Simulation summary

gas-phase dissociative ionization e⁻ + SnMe3Et → SnMe2Et⁺ + CH3 + 2 e⁻ by CCSD(T)//ωB97X-D3(BJ) (remark: not checked against measurements) → thermochemical threshold energy at 0 K 9.29 eV
surface step Ir(acac)3* → Ir(CH3C(O)CC(CH3)O)(acac)2* + H* on a slab of Ir(111) carrying 3.7 preadsorbed CO per nm², 1.61 nm² cell, acac: acetylacetonate by RPBE//rev-vdW-DF2 (remark: the reactant is unbound in this method, so this means little) → activation barrier from the adsorbed reactant 0.64 eV
initially bare amorphous HfO2, then modified (O replaced by 2 Cl: 0.8 per nm²), recoil ejection of HfCl from the surface, kick along the outward normal to the group HfCl as a whole with ligands that it shared with its neighbours, which has 5 Hf-O and 1 Cl-Hf bonds to the surface and whose Hf lies 1.50 Å below the highest atom, 1.19 nm² cell at 0 K, one trajectory after a recoil of 20.46 eV, the departing fragment being the kicked atoms with any ligands that hung on them, less any that have broken away by r²SCAN molecular dynamics (remark: a learned potential made the glass) → rise of the departing fragment (at 13.7 fs) 0.58 Å, rise of the departing fragment (at 25.08 fs) 1.02 Å, rise of the departing fragment (at 39.47 fs) 1.54 Å, rise of the departing fragment (at 53.89 fs) 2.02 Å, rise of the departing fragment (at 69.73 fs) 2.52 Å, rise of the departing fragment (at 89.2 fs) 3.05 Å
hydroxylated α-cristobalite SiO2(101) with 4.9 single silanols per nm², reaction O-Co(iPr-amd)* + HCOOH → O-Co(O2CH)* + HiPr-amd (co-reactant's ligand exchange; following O-H* + Co(iPr-amd)2 → O-Co(iPr-amd)* + HiPr-amd; the grafted Co is bonded to one O and one OH of the surface; iPr-amd = N,N'-diisopropylacetamidinato), in-plane supercell area 1.63 nm² by r²SCAN+rVV10 (remark: the reference surface isn't in its lowest form; the reference surface relaxed to a lower form) → zero-point correction to the activation barrier (from the adsorbed state) -0.01 eV, zero-point correction to the transition-state energy (relative to the separated reactants) 0.00 eV, zero-point correction to the adsorption energy before reaction 0.01 eV, zero-point correction to the reaction energy (from the separated reactants to the separated products) 0.05 eV
gaseous Nb(CF3)Cl4, name: tetrachloro(trifluoromethyl)niobium by ωB97X-D3(BJ) → Nb-C distance 2.246 Å, shortest Nb-Cl distance (center to ligand) 2.240 Å, longest Nb-Cl distance (center to ligand) 2.277 Å, smallest C-Nb-Cl angle 81 degrees, largest C-Nb-Cl angle 124 degrees, smallest Cl-Nb-Cl angle 95 degrees
ZnO, Cu(Zn)–Li(i) complex, charge +1, spin 1/2, about C1 symmetry, nucleus: Zn with 4 O at 1.90 to 2.03 Å and 1 Li at 2.42 Å, 3.49 Å from the atom with the most spin by hybrid DFT (HSE06) → quadrupole coupling eQVzz/h of ⁶⁷Zn -18.4 MHz, field-gradient asymmetry η 0.53, net spin on the atom (in its Voronoi cell) 0.000 electrons, net s spin on the atom (in its PAW sphere) -0.001 electrons, net p spin on the atom (in its PAW sphere) -0.001 electrons, net d spin on the atom (in its PAW sphere) 0.001 electrons
amorphous multicomponent oxide with In, Ga and Zn cations in a mole ratio of 3:1:1, O atom (bonded to 3 In and 1 Zn at 1.97 to 2.25 Å), pristine, quenched model 5 by r²SCAN with semicore states (remark: such values missed their lab check; a learned potential made the glass) → quadrupole coupling C_Q of ¹⁷O 1.55 MHz
a Si vacancy near the interface of SiO2 on the polar faces of 4H-SiC (model 3), 0.6 Å into the 4H-SiC from interface 1, the Si face, (0001), of 4H-SiC against SiO2, at a site bonded to 3 C + 1 O by hybrid DFT (HSE06) (remark: one site in one model; a metastable level; the defect moves or rebonds away from this site; includes a wider rearrangement of the stack; this method missed its lab check; includes rebonding) → vertical level above valence band of 4H-SiC (charge 0 to -1) 3.54 eV, relaxation energy after the vertical transition (charge 0 to -1) 1.12 eV, vertical level above valence band of 4H-SiC (charge -1 to 0) 1.11 eV, relaxation energy after the vertical transition (charge -1 to 0) 1.31 eV, mass-weighted displacement ΔQ between the charge states (0/-1) 18.7 amu^½ Å
gallium zinc oxide (amorphous, 1 Ga per 2 Zn), O atom (neighbours Ga at 1.78 Å (which has 4 O), Zn at 1.91 Å (4 O), Zn at 1.94 Å (5 O); 3.29 Å from the defect) at an O vacancy holding one H (charge -1; as H on metal; the missing O was bonded to 2 Ga and 1 Zn; nearest metals Zn at 1.8 Å, Ga at 1.9 Å, Ga at 2.1 Å, Zn at 2.7 Å and Ga at 3.4 Å) by HSE06 ΔSCF on r²SCAN geometries (remark: not checked against measurements; a learned potential made the glass; metals trap two of the electrons, and in HSE06 such forms are almost never as stable as charge +1; without the cell's charged background, about 0.2 eV higher per unit of positive charge) → core-level O 1s binding-energy shift (relative to its element's mean in the defect-free film) -0.48 eV
zinc substituting for hafnium near the interface of amorphous HfO2 on amorphous InGaZn4O7, layer: amorphous HfO2, distance from interface 1: 5.9 Å, bonded atoms: 6 O by hybrid DFT (HSE06) (remark: one site in one model) → net spin moment (charge state 0) 0.00 μB, length of the Zn atom's shortest bond, to O (charge state 0) 1.925 Å, intrinsic atomic orbital (IAO) charge of the Zn atom (charge state 0) 1.54 e
amorphous multicomponent oxide with In, Ga and Zn cations in a mole ratio of 1:1:4, O atom (bonded to 1 Ga and 2 Zn; 3.33 Å from the defect) at an O vacancy (charge 0; the missing O was bonded to 4 Zn; nearest metals Zn at 1.6 Å, Zn at 1.9 Å, Zn at 1.9 Å, Zn at 3.0 Å and In at 3.6 Å) by DFT (r2SCAN) (remark: not checked against measurements; a learned potential made the glass; with the core hole its sign may differ) → initial-state O 1s binding-energy shift (relative to its element's mean in the defect-free film) -0.04 eV, initial-state O 1s binding-energy shift (relative to the same atom without the defect) -0.01 eV
aqueous cleavage of the In-O bond of In(OH)2(H2O)-OZn(OH)(H2O)2 (a cluster model of an oxide of In, Ga, Zn or Sn, such as IGZO or ITO) by oxalic acid, 3 added explicit waters, c(etchant) = 1 mol/L, via initial addition of the new group to the metal by LC-ωPBE-D3(BJ)/SMD//B3LYP-D4 (remark: this method missed its lab check; includes the metal's uptake of water; the metal may hold too few waters; forms with a further bridge, which can be much lower, were left out) → Gibbs energy of the first transition state relative to the separated reactants (In-O forms, 25 °C) -57.2 kJ/mol, Gibbs energy of the first intermediate relative to the separated reactants (with the bond whole and a new group other than water on the metal, 25 °C) -82.5 kJ/mol, Gibbs energy of the second transition state relative to the separated reactants (In-O forms, 25 °C) -80.0 kJ/mol, Gibbs energy of the second intermediate relative to the separated reactants (with the bond whole and a new group other than water on the metal, 25 °C) -110.2 kJ/mol, Gibbs energy of the third transition state relative to the separated reactants (In-O breaks and H transfer, 25 °C) -63.2 kJ/mol
H-terminated Ge(001)-(2×1) except at the reaction site, reaction GeCl3* + H* → GeCl2* + HCl(g) (elimination from an adsorbed fragment; the group's Cl leaves with the other site's H) at neighbouring atoms of two dimers in one row (Ge-GeCl3 and Ge-H), in-plane supercell area 2.56 nm² by r²SCAN+rVV10 (remark: not checked against measurements; the path's product lies well above the lowest) → reaction energy (to the separated products) 2.30 eV, reaction energy (to the adsorbed products, before desorption) 2.04 eV, desorption energy of the gaseous product 0.26 eV
the reaction TaH2(NH3)Cp2* → TaH2(NH2)Cp2* + H* on N-terminated ε-TaN(10-11) by optB88-vdW//rev-vdW-DF2 (remark: the same calculation in rev-vdW-DF2 missed its lab check; an adsorbate's ring lies on the surface, and has nearly left its metal; the saddle is mainly another motion than the bond's breaking) → activation barrier from the adsorbed reactant 1.46 eV
Zr substituting for one Si atom at a depth of 1.9 Å in Si-terminated TaSi2(10-12), Zr displaced from the lattice site after relaxation by RPBE on rescaled rev-vdW-DF2 geometries (remark: the same calculation in rev-vdW-DF2 missed its lab check on pure metals; a host atom moved far off its site) → substitution energy (Zr taken from solid Zr, Si returned to solid Si) 1.87 eV, segregation energy (from the like site 4.2 Å deep, negative if this site is favored) 0.10 eV
reduced-density amorphous InGaZnO4 (ρ = 4.75 g cm⁻³), O atom (bonded to 2 In and 1 Zn; 2.97 Å from the defect) at an O vacancy (charge 0; the missing O was bonded to 2 In and 1 Ga; nearest metals Ga at 1.4 Å, In at 2.0 Å, In at 2.0 Å, Ga at 3.1 Å and Zn at 3.1 Å) by HSE06 on r²SCAN geometries (remark: such values missed their lab check; a learned potential made the glass) → quadrupole coupling C_Q of ¹⁷O 5.11 MHz
bare (10-10) surface of GaN, etch step *GaCl2 + Cl2(g) → *GaCl2-Cl + Cl (on 1 N), where Cl is shared with Ga (Cl2 splitting its Cl-Cl bond; once the site has reacted with 2 Cl2), A_cell = 0.99 nm² by HSE06-D3(BJ)//r²SCAN+rVV10 (remark: the reference surface relaxed to a lower form; the site starts with other ligands than the equation's) → computed gap of the thin slab with its surface states (before the step) 2.59 eV, highest occupied level of the slab (before the step, relative to vacuum) -6.95 eV, lowest unoccupied level of the slab (before the step, relative to vacuum) -4.37 eV
an O vacancy with added 2 H near the interface of amorphous HfO2 on amorphous SiO2, 5.5 Å into the amorphous SiO2 from interface 1 by TASK (remark: one site in one model; shallow levels aren't counted; the passivant doesn't stay bonded at the defect; its depth differs with its charge) → stable charge with the Fermi level at the VBM of amorphous HfO2 4 e, stable charge with the Fermi level at the CBM of amorphous HfO2 0.00 e
Ru(0001) (clean surface), ordered monolayer of the carboxylic acid C12H25NO2 (R-COOH → RCOO* + ½ H2, R = 11-aminoundecyl), areal density 3.97 nm⁻², 1-molecule supercell by r²SCAN+rVV10 on rev-vdW-DF2 geometries (remark: this kind of calculation missed its lab check; such changes were mostly too negative) → change in work function on coating -2.62 eV
indium gallium oxide (amorphous, 3 In per 1 Ga), Ga atom (bonded to 5 O at 1.82 to 2.02 Å), pristine, quenched model 8 by r²SCAN with semicore states (remark: such values missed their lab check; a learned potential made the glass; the sign means little, as η is near 1) → quadrupole coupling C_Q of ⁷¹Ga 5.2 MHz
reaction [Zn(C3H4N2)2(H2O)4]²⁺ ⇌ [Zn(C3H4N2)2(OH)(H2O)]⁺ + 2 H2O + H⁺ in aqueous solution, ligand, in any protonation state: imidazole by ωB97M-V/C-PCM//B3LYP-D4 with no outer waters and a literature proton hydration energy (remark: the same calculation in ωB97M-V/SMD missed its lab check) → pKa at 25 °C 5.4
the gas-phase protolysis SiCl4 + HBr → SiBrCl3 + HCl by CCSD(T)//ωB97X-D3(BJ) → reaction enthalpy at 298 K 6.1 kJ/mol
bare AlN(10-10), band of the antisymmetric N-C stretch of CH3 bonded to N (mixed with the rock of CH3 bonded to N; the 2nd highest in wavenumber of 3 such; one mode per cell) at the reacting site after the step Hf(NMe2)4 → Hf(NMe2)3* + NMe2*, 0.9 nm² cell by r²SCAN+rVV10 (remark: the product may have lower forms) → mean length of the stretching bonds 1.466 Å, Cartesian force constant between the bond's two atoms (along the bond) 18.7 eV/Å², share of the named motion in the band 50 %
dication [Co(C10H8N2)(H2O)4]²⁺ in water, octahedral, quartet, ligand bound by 2 ring N; ligand, in any protonation state: 2,2′-bipyridine by B3LYP-D4/C-PCM with no outer waters → bond length from Co to the ligand's ring N 2.104 Å, shortest bond length from Co to water 2.136 Å, longest bond length from Co to water 2.166 Å